With DD-r2SCAN, we obtain for Au substituting for Ga (Au_Ga) in zincblende gallium arsenide (F-43m) (in its lowest form at each charge) a principal value of the isotropic elastic dipole tensor, P, for q = -2 and EF = E_VBM (positive = expansive) of 2.9 eV. Calculations on a Sb atom (in Br2Sb; bonded to 2 Br, and to O of the surface) of the adsorbed product of the step O-H* + SbBr3 → O-SbBr2* + HBr on α-cristobalite SiO2(101) with 4.9 single silanols per nm² (coverage 0.61 per nm²) with r2SCAN ΔSCF on r2SCAN+rVV10 geometries (remark: not checked against measurements; the product may have lower forms) yield an initial-state contribution to the Sb 3d5/2 core-level shift relative to Sb bonded to 3 Br in gas-phase SbBr3 of -0.26 eV. With HSE06, we obtain for interstitial hydrogen near the interface of nitridated SiO2 on 4H-polytype SiC(11-20) (4.9 Å into the amorphous SiO2 from interface 2, bonded to 1 O at charge +1, bonded to 1 Si at charge -1) (remark: one site in one model; its depth differs with its charge; this method missed its lab check; includes rebonding) a configuration coordinate displacement ΔQ for the +1/-1 transition of 6.4 amu^½ Å. Calculations on the reaction Ti(N(CH3)2)2Cl2(g) + 2 SiHCl3(g) + 2 H2(g) → TiSi2(s) + 2 CH3NCH2(g) + 8 HCl(g) with optB88-vdW//rev-vdW-DF2 (remark: this method missed its lab check, putting depositions too far uphill) yield a ΔE_rxn (electronic) of 9.66 eV, a free energy of reaction, ΔGr, at 200 °C and a partial pressure of 1 bar for each gas of 6.01 eV, a free energy of reaction, ΔGr, at 300 °C and a partial pressure of 1 bar for each gas of 5.33 eV and a free energy of reaction, ΔGr, at 400 °C and a partial pressure of 1 bar for each gas of 4.64 eV. With HSE06 on r2SCAN geometries, we obtain for an O atom (bonded to 1 In and 3 Zn; to 2 In and 3 Zn without the defect; 3.95 Å from the defect) at interstitial H (charge +1; as a hydroxyl; nearest metals Zn at 2.4 Å, Zn at 2.5 Å, Zn at 2.5 Å, Zn at 2.6 Å and Zn at 2.6 Å) in indium zinc oxide (amorphous, 1 In per 5 Zn) (remark: such values missed their lab check; a learned potential made the glass; includes a lasting rearrangement of the glass) a ¹⁷O quadrupolar coupling constant C_Q of 2.49 MHz. With r2SCAN+rVV10, we obtain for an F atom (bonded to Hf of the surface) of intact adsorbed F2 on amorphous HfO2 with 6.7 F per nm² (coverage 0.84 per nm²) (remark: one small patch, and a learned potential made the glass; the surface is metastable, as it has a lower form; partly dissociated, with a bond stretched by over 18%; at best metastable, as a reacted form is lower) an adsorbate–surface F–Hf bond length of 2.25 Å and a vertical distance above the highest heavy atom of the adsorbate-free surface of -1.6 Å. Calculations on an O atom (bonded to 1 Ga and 2 Zn at 1.84 to 1.99 Å) in gallium zinc oxide (amorphous, 1 Ga per 1 Zn) (defect-free, quenched sample 7) with r2SCAN with semicore states (remark: such values missed their lab check; a learned potential made the glass) yield a ¹⁷O quadrupolar coupling constant C_Q of 4.43 MHz. With r2SCAN on HSE06 geometries, we obtain for Ca substituting for Al (Ca_Al) in alpha-alumina (R-3c) (charge 0, spin 1/2, about C1 symmetry, nucleus: O with 4 Al at 1.84 to 1.98 Å, 4.92 Å from the atom with the most spin) a nuclear quadrupole coupling constant of ¹⁷O of 2.02 MHz and a spin-up minus spin-down electron count in the atom's Voronoi cell of 0.026 electrons. Calculations on the etch step (*N)2TiF2 + HF(g) + H2O(g) → (*N)TiF3 + *NH + H2O(g) (HF breaking the Ti-N back bond, with H2O as the proton's relay; once the site has reacted with 1 HF; Ti in place of the reacting Si atom; the site also has a dative bond to *NH2) on NH2/NH-terminated β-Si3N4(0001) (6.0 and 6.0 nm⁻², respectively) (1.50 nm² cell) with r2SCAN+rVV10 (remark: not checked against measurements; a proton is already shared or passed in the adsorbed state) yield an E_ads of both molecules together before reaction (negative if bound) of -1.49 eV. Calculations on an O atom (bonded to 1 In, 1 Ga and 1 Zn at 1.82 to 2.05 Å) in amorphous In-Ga-Zn oxide (In:Ga:Zn = 3:2:1) (defect-free, quenched sample 6) with LAK on r2SCAN geometries (remark: such values missed their lab check; a learned potential made the glass) yield a ¹⁷O quadrupolar coupling constant C_Q of 2.96 MHz. Calculations on the N–N complex (N_O–N_O) in cubic yttrium oxide (Ia-3) (charge +4, C1 symmetry) with RPBE at r2SCAN's lattice yield a bond length r(N–N) in the defect center of 1.139 Å. Calculations on *CH2C(O)CHC(O)O + *O → *CHC(O)CHC(O)O + *OH on Pt(111) with harmonic transition-state theory on RPBE//rev-vdW-DF2 yield a log10 of the forward rate coefficient in s⁻¹ per surface site at 200 °C, for unit coverages of the reactants of -2.6, a log10 of the forward rate coefficient in s⁻¹ per surface site at 300 °C, for unit coverages of the reactants of 0.2, a log10 of the forward rate coefficient in s⁻¹ per surface site at 400 °C, for unit coverages of the reactants of 2.1 and a log10(k_rev/s⁻¹) at 300 °C, per site at unit coverages of 2.8. With HSE06, we obtain for O vacancy close to the Si(001)/Al2O3 interface (1.0 Å into the amorphous Al2O3 from interface 2, the lower (001) face of Si against Al2O3, at a site bonded to 2 Al + 1 Si) (remark: one site in one model; a nearby site is lower; a lower state of another sort isn't counted; a lower structure may be missing; this method missed its lab check) an effective correlation energy U for defect charge q = +1 of -0.73 eV. With G0W0@ωB97X-D3(BJ)//ωB97X-D3(BJ), we obtain for gaseous SiF3(hmds) (name: (bis(trimethylsilyl)amino)trifluorosilane) an electron binding energy of occupied level 19, numbered downward from the highest with degenerate levels taken together of 17.7 eV, an electron binding energy of occupied level 20, numbered downward from the highest with degenerate levels taken together of 17.8 eV and an electron binding energy of occupied level 21, numbered downward from the highest with degenerate levels taken together of 19.7 eV. Calculations on the HCO adsorbate on Rh(211) with an existing adlayer of 1.7 C5H4Me per nm² (1.78 nm² cell) with rev-vdW-DF2 (remark: the layer rearranges into a lower form than its reference) yield a minimum adsorbate–surface C–Rh distance of 1.91 Å, a minimum adsorbate–surface O–Rh distance of 2.13 Å, an intra-adsorbate C–H bond length of 1.12 Å and an intra-adsorbate C–O bond length of 1.26 Å. With RPBE//rev-vdW-DF2, we obtain for an adsorbed Cl atom on the mixed Al–Rh termination of RhAl(110) in the presence of preadsorbed I (4.9 atoms nm⁻²) (1.01 nm² cell) (remark: the same calculation in rev-vdW-DF2 missed its lab check on clean surfaces) an adsorption energy (negative values indicate binding) of -2.35 eV and an adsorption energy penalty vs. the clean surface (positive = weaker binding) of 0.65 eV. Calculations on an In atom (bonded to 5 O; 3.28 Å from the defect) at an O vacancy (charge 0; the missing O was bonded to 2 In, 1 Ga and 1 Zn; nearest metals In at 1.7 Å, In at 1.9 Å, Zn at 2.6 Å, Ga at 3.2 Å and Ga at 3.3 Å) in amorphous In-Ga-Zn oxide (In:Ga:Zn = 5:1:3) with r²SCAN (remark: not checked against measurements; a learned potential made the glass; with the core hole its sign may differ) yield an initial-state ΔBE(In 1s) vs. the In mean in the defect-free film of -0.50 eV and an initial-state In 1s core-level binding energy shift relative to the same atom in the defect-free structure of -0.36 eV. Calculations on Be diffusion via vacancies in orthorhombic zirconium disilicide (Cmcm) (on Si's site, paired with a vacancy of Si, axes c < a < b) with optB86b-vdW on r2SCAN geometries (remark: not checked against measurements; activation energies built on it missed their lab check) yield a migration energy along [001] of 1.26 eV, an upper bound on the migration barrier for three-dimensional diffusion of 1.60 eV and an E_saddle,max (solute hops) − E_min (solute–vacancy pair) of 1.26 eV. Calculations on the reaction CH2C(CH)CH2* → CH2CCH* + CH2* on Hf/N-terminated HfN(100) with RPBE//rev-vdW-DF2 (remark: not checked against measurements) yield a reaction energy for separately adsorbed reactants and products of 0.60 eV. With rev-vdW-DF2, we obtain for the Al(CH3CH(CH2)CH3)2F surface species on the Al-terminated (10-11) facet of Ni2Al3 (remark: this method missed its lab check on binding energies) an adsorption Gibbs free energy ΔG_ads(T, p) at T = 200 °C and p = 10 Pa, harmonic approximation of -0.72 eV, an adsorption Gibbs free energy ΔG_ads(T, p) at T = 300 °C and p = 10 Pa, harmonic approximation of -0.42 eV and an adsorption Gibbs free energy ΔG_ads(T, p) at T = 400 °C and p = 10 Pa, harmonic approximation of -0.13 eV. Calculations on outward diffusion of P at the Al/Sc-terminated Al3Sc(111) surface (1.1 P atoms/nm², from its most stable site up to 2.15 Å deep to that on the surface) with r2SCAN+rVV10 + harmonic transition-state theory on rescaled rev-vdW-DF2 geometries and vibrations (remark: not checked against measurements; a host atom moved far off its site; metastable, as a structure with a displaced host atom lies over 1 eV lower; the saddle leads to a state with a displaced host atom) yield a lg(k/s⁻¹) at 200 °C of 10.9, a lg(k/s⁻¹) at 300 °C of 11.3 and a lg(k/s⁻¹) at 400 °C of 11.5. Calculations on sphalerite-type AlN with Ga and La occupying 4.17% and 4.17% of the cation sublattice, respectively (stress-free, one quasi-random Al44Ga2La2N48 cell) with r2SCAN+rVV10 (remark: not checked against measurements) yield a lattice constant a of 4.419 Å. With r2SCAN on r2SCAN+rVV10 geometries, we obtain for a Hf atom (in C6H18HfN3; bonded to 3 N, and to 2 O of the surface) of the adsorbed product of the step Hf(NMe2)4 → Hf(NMe2)3* + NMe2* on bare (010)-oriented β-Ga2O3 surface (coverage 0.73 per nm²) (remark: the surface is metastable, as it has a lower form; the product may have lower forms) a net Bader charge of the hafnium atom in the ground state of 2.46 e, a Hf Bader charge (core-hole state, incl. hole charge) of 2.50 e and an adsorbate's uptake of Bader electrons in response to core ionisation (overstates the charge transfer) of 0.40. With ωB97M-V/SMD//B3LYP-D4, we obtain for the second transition state in the aqueous cleavage of the Si-H bond of Si(SiH3)3-H (a cluster model of silicon) by HF (4 further explicit waters, etchant at 1 mol/L, associative path; at this point: Si-H breaks and H transfer) a Wiberg bond order between the central Si and the leaving H of 0.33, an IAO-derived charge of the silicon center of 0.45 e and an IAO charge on the leaving H of -0.31 e.